DFT results

Ta2PdS6 (No. 12), N_S center (site 2 of 3), 1 in every 18 substituted
functional: HSE06+D3(BJ)
DOS near EF (about ±0.4 eV): 0.108 states/eV per atom

Hf2Zr5C3N4 (No. 8), Vac_N^0 center (site 4 of 4), 42-atom host supercell
functional: r2SCAN meta-GGA
DOS near EF (about ±0.4 eV): 0.217 states/eV per atom

RuCu3Al8 (Pm-3m), neutral Al vacancy, 24-atom cell
functional: DFT (PBEsol)
DOS near EF (about ±0.4 eV): 0.422 states/eV per atom

Sc6Ga2O (Fm-3m)
functional: SCAN+rVV10
DOS near EF (about ±0.4 eV): 0.976 states/eV per atom